Simulation summary

| Compound | System | Method | Remark | Result |
|---|---|---|---|---|
| a shorted capacitor of polar (Pca21) Hf0.5Zr0.5O2 (001) between Mo(110) electrodes | 8 cation planes thick, ordered alloy, bcc Mo strained to fit the film, abrupt single-domain model, polarization counted from cubic fluorite, with Ti in place of all the outermost cations at its top interface, at the bottom electrode | r²SCAN+rVV10 | this method missed its lab check; includes any change in the interface's bonding | change in electron Schottky barrier height on polarization reversal (P away from minus toward the electrode) 0.27 eV; electron barrier change ΔΦn upon switching, scaled to the thick-film limit (polarization away from the electrode minus toward it) 0.25 eV; effective screening length λ_eff 0.020 Å |
| amorphous InGaZnO4 of low density (4.75 g/cm³) | O atom (bonded to 1 Ga and 2 Zn at 1.81 to 1.99 Å), defect-free, quenched sample 1 | r²SCAN with semicore states | such values missed their lab check; a learned potential made the glass | nuclear quadrupole coupling constant C_Q of ¹⁷O 4.37 MHz |
| amorphous GaZnO_x (Ga/Zn = 5/1) | O atom (bonded to 2 Ga and 1 Zn; 3.01 Å from the defect) at an O vacancy (charge +2; the missing O was bonded to 2 Ga and 2 Zn; nearest metals Ga at 2.2 Å, Ga at 2.4 Å, Zn at 2.5 Å, Zn at 2.7 Å and Ga at 3.0 Å) | r2SCAN | not checked against measurements; a learned potential made the glass; includes a lasting rearrangement of the glass; without the cell's charged background, about 0.2 eV higher per unit of positive charge; with the core hole its sign may differ | initial-state O 1s binding energy relative to the average for oxygen in the defect-free film 0.50 eV; O 1s binding energy shift without final-state effects, relative to the same atom in the absence of the defect 0.57 eV |
| gaseous ReCp(C2H4)(CO)2 | - | PBE0-D3(BJ) | - | r_min(Re–C), centre to ligand 1.893 Å; max. Re-C bond length (central atom to ligand) 2.303 Å; central Re atomic charge from intrinsic atomic orbitals 0.67 e; QTAIM charge on the central Re 1.21 e |